r2SCAN predicts that ScIr5Ga4 in P4/mmm has a reflectivity at 450 nm of 44 %, a reflectivity at 550 nm of 44 %, a reflectivity at 633 nm of 47 % and a reflectivity at 650 nm of 47 %.